LaAuAl6 (P4/mmm) | WC | density of states within about 0.4 eV of the Fermi energy 0.330 states/eV per atom
NaBi2 (Fd-3m, #227), Sn on the Bi site (SnBi), 1/16 substitution | r²SCAN (remark: doubtful) | density of states within about 0.4 eV of the Fermi energy 0.258 states/eV per atom
HfTi6SiC4 (P-6m2, #187), neutral Ti vacancy defect (VTi) (site 3 of 3), supercell of 48 atoms | r²SCAN | density of states within about 0.4 eV of the Fermi energy 0.434 states/eV per atom
ZrTi4S10 (P-3m1) | rVV10 (remark: doubtful: the average over energy may be far from the value at the Fermi level itself, and can even change the other way) | density of states within about 0.4 eV of the Fermi energy 0.248 states/eV per atom
FeMn2S4 (Cm), neutral Fe-on-Mn antisite (4-fold site), 28-atom cell | HSE | density of states within about 0.4 eV of the Fermi energy 0.149 states/eV per atom | electron spin polarization in an energy window around E_F -17.06 % | net μ_spin per cell 1.133 Bohr magnetons | largest single-site spin moment (m_max) 4.124 Bohr magnetons
Mg2Ir2Ga (P4/mbm), neutral Mg vacancy, 40-atom cell | GGA-PBEsol | density of states within about 0.4 eV of the Fermi energy 0.239 states/eV per atom
TaPt2SSe5 (Cm, #8) | DFT-LDA | density of states within about 0.4 eV of the Fermi energy 0.447 states/eV per atom
Fe2NiP (P1, #1), Os on the Fe site (OsFe) (next to 7 Fe, 3 Ni and 4 P), 1/16 substitution | r²SCAN | density of states within about 0.4 eV of the Fermi energy 0.616 states/eV per atom | electron spin polarization in an energy window around E_F -42.71 % | net μ_spin per cell 37.05 Bohr magnetons | largest single-site spin moment (m_max) 2.780 Bohr magnetons
La2PdCu3Ge4 (P-4m2, #115), neutral Cu vacancy defect (VCu) (5-fold site), supercell of 30 atoms | r2SCAN+SOC | density of states within about 0.4 eV of the Fermi energy 0.439 states/eV per atom
Sr2MnGaO5 (Ima2), neutral Cu interstitial, 36-atom cell | r²SCAN | density of states within about 0.4 eV of the Fermi energy 0.040 states/eV per atom | electron spin polarization in an energy window around E_F 99.99 % | net μ_spin per cell 17 Bohr magnetons | largest single-site spin moment (m_max) 3.671 Bohr magnetons
MgPt6Ga (P4/mmm, #123) | vdW-DF3-opt1 | density of states within about 0.4 eV of the Fermi energy 0.668 states/eV per atom
PdAu2Ag5 (Pbam, #55), Ni on the Ag site (NiAg) (site 1 of 3), Ni doping level: 10% | HSE | density of states within about 0.4 eV of the Fermi energy 0.285 states/eV per atom
La6As3TeSe2 (P-1, #2), neutral La vacancy defect (VLa) (next to 3 As, 1 Se and 2 Te), supercell of 36 atoms | r2SCAN+SOC | density of states within about 0.4 eV of the Fermi energy 0.351 states/eV per atom
MnIn2S2Se2 (Cm, #8), Bi on the Mn site (BiMn), 1/4 substitution | vdW-DF2 | density of states within about 0.4 eV of the Fermi energy 0.243 states/eV per atom | electron spin polarization in an energy window around E_F -5.76 % | net μ_spin per cell 4.799 Bohr magnetons | largest single-site spin moment (m_max) 3.941 Bohr magnetons
BaIrNiAs2 (I-4m2), neutral Ni interstitial, 25-atom cell | HSE | density of states within about 0.4 eV of the Fermi energy 0.358 states/eV per atom
Zr2AuC (P63/mmc) | r2SCAN+SOC | density of states within about 0.4 eV of the Fermi energy 0.650 states/eV per atom
Ti5Sn3 (P63/mcm, #193) | GAM | density of states within about 0.4 eV of the Fermi energy 0.946 states/eV per atom
Si5C (P2/m, #10) | r²SCAN | density of states within about 0.4 eV of the Fermi energy 0.084 states/eV per atom
4Hb-TaSe2, Re on the Ta site (ReTa) (site 2 of 2), 1/12 substitution | r²SCAN | density of states within about 0.4 eV of the Fermi energy 0.451 states/eV per atom
In3PAs2 (P-3m1, #164), neutral native As interstitial (As_i), supercell of 24 atoms | GGA-PBEsol (remark: doubtful: a label or description may not fit the structure that was computed) | density of states within about 0.4 eV of the Fermi energy 0.383 states/eV per atom
Ba3SrZn8Al2Sn6 (Fmm2) | HSE (remark: doubtful) | density of states within about 0.4 eV of the Fermi energy 0.197 states/eV per atom
CsK2OsO4 (I-4m2) | GGA-PBEsol | density of states within about 0.4 eV of the Fermi energy 0.441 states/eV per atom | electron spin polarization in an energy window around E_F 64.41 % | largest single-site spin moment (m_max) 0.423 Bohr magnetons
Ti3Se5 (P-1, #2), neutral Ti vacancy defect (VTi) (site 3 of 4), supercell of 32 atoms | DFT-LDA | density of states within about 0.4 eV of the Fermi energy 0.574 states/eV per atom
Hf4Pt3Au (Pm, #6) | MS0 | density of states within about 0.4 eV of the Fermi energy 0.609 states/eV per atom
Zr3Ta4C7 (C2/m), Sc substituting for Zr (site 1 of 2), 1 in 9 | GGA-PBEsol | density of states within about 0.4 eV of the Fermi energy 0.261 states/eV per atom
Zr3TiSe8 (R-3m, #166) | rev-vdW-DF2 | density of states within about 0.4 eV of the Fermi energy 0.179 states/eV per atom | Hill shear modulus 14.86 GPa | Hill Young's modulus E_H 38.69 GPa | C11 104.8 GPa | C12 23.60 GPa | C13 10.48 GPa
rock-salt TiC (Fm-3m), Cr substituting for Ti, 3.7% Cr | GGA-PBEsol | density of states within about 0.4 eV of the Fermi energy 0.224 states/eV per atom
Zr3S (I-4, #82) | r2SCAN+SOC | density of states within about 0.4 eV of the Fermi energy 0.735 states/eV per atom
Sc3O (R-3c, #167) | HISS | density of states within about 0.4 eV of the Fermi energy 0.715 states/eV per atom
TaNb3W2C3 (P3m1, #156), neutral W antisite on the Nb site (WNb) (site 3 of 3), supercell of 36 atoms | GGA-PBEsol | density of states within about 0.4 eV of the Fermi energy 0.381 states/eV per atom
Ti5Ta3C4 (Cm, #8) | HSE | density of states within about 0.4 eV of the Fermi energy 0.415 states/eV per atom
IrB3 (P-6m2, #187) | GGA-PBEsol | density of states within about 0.4 eV of the Fermi energy 0.433 states/eV per atom